spinel cobalt ferrite (Fd3̄m)
functional: r2SCAN meta-GGA
lattice constant a: 8.418 Å
density: 5.225 g/cm³
mean distance to the nearest neighbour: 1.958 Å
experiment: a = 8.391 Å (spinel, powder, fine-grained, crystallites about 60 nm), density = 5.3 g/cm³ (spinel)

SnGe3O8 (C2/m)
functional: rigid-ion Morse (force field)
volume: 10.0 Å³/atom

Cd₇S₂Se₂Te₃ (R3m)
functional: Stillinger-Weber (force field)
remark: without LO-TO splitting
highest zone-center phonon: 347 cm-1

TiMnO₄ (P2₁/c)
functional: TPSS
theoretical smallest direct gap: 0.873 eV

Hg₂Zn₃S₂Te₃ (R3m), uniaxial strain ∥ [11̄00]: +1.5%
functional: DFT (PBEsol)
volume: 27.0 Å³/atom

LaY₄ (I4/m)
functional: r2SCAN meta-GGA
theoretical band gap: 0.00 eV

Nb₄CoPt₃Si₄ (Pm)
functional: r2SCAN meta-GGA
theoretical band gap: 0.00 eV

bcc argon
functional: rVV10
remark: doubtful: two programs disagree under rVV10
volume: 35.3 Å³/atom

CuGaSi₂O₆ (R3), P = 5 GPa
functional: GLLB-SC
remark: doubtful
hole mass (harmonic mean over directions): 4.375 m_e

Li3SbSSe3 (R3m)
functional: r²SCAN0
theoretical band gap: 4.04 eV

LiNa2VSe4 (I-42m)
functional: HSE06 hybrid DFT
volume: 25.6 Å³/atom

TaNi₇ (C2/m), ferromagnetic
functional: r2SCAN meta-GGA
density of states within about 0.4 eV of the Fermi level: 1.051 states/eV per atom
spin polarisation near the Fermi level: -43.14 %
largest spin moment on one atom: 0.678 μB

Ta3RhCo4Ir4 (P2/m)
functional: HSE06 hybrid DFT
remark: doubtful: the cells may be in different spin or electronic states, so their differences needn't come from the stated change
density of states within about 0.4 eV of the Fermi level: 0.303 states/eV per atom

W₂V₂CN₃ (Cmmm)
functional: PET-OMat-S (machine-learned potential)
volume: 9.7 Å³/atom

SnBiS (C2/m)
functional: HSE06 hybrid DFT
remark: doubtful: it includes the strain energy of another functional's geometry
formation energy: -0.13 eV/atom

B19 TiPt (Pmma), +4.5% uniaxial strain along [010]
functional: WC
density of states within about 0.2 eV of the Fermi level: 1.240 states/eV per atom
mean Fermi velocity: 2.671 10⁵ m/s
uniaxial stress, positive in tension: 10.05 GPa